DFT results

* CrB-type AlHf (No. 63), (001) surface: r²SCAN adsorption energy of the undissociated CH4 molecule with the r²SCAN meta-GGA -0.14 eV
* AgHg2GaSe4 (I-42m), (001) surface: r²SCAN adsorption energy of the undissociated CH4 molecule with the r²SCAN meta-GGA -0.08 eV
* Mn2AlSi (I4/mmm), (112) surface: r²SCAN adsorption energy of the undissociated CH4 molecule with the r²SCAN meta-GGA -0.05 eV
* Rh8YLuB8 (No. 115), (001) surface: r²SCAN adsorption energy of the undissociated CH4 molecule with the r²SCAN meta-GGA -0.34 eV
* AlNaK2As2 (No. 72), (010) surface: r²SCAN adsorption energy of the undissociated CH4 molecule with the r²SCAN meta-GGA -0.10 eV
* SnIn5Sb3Te (No. 1), (03-1) surface: r²SCAN adsorption energy of the undissociated CH4 molecule with the r²SCAN meta-GGA -0.10 eV
* chalcopyrite GaAgSe2, (110) surface: r²SCAN adsorption energy of the undissociated CH4 molecule with the r²SCAN meta-GGA -0.09 eV
* Ga5As3Te3 (Pmm2), (010) surface: r²SCAN adsorption energy of the undissociated CH4 molecule with the r²SCAN meta-GGA -0.11 eV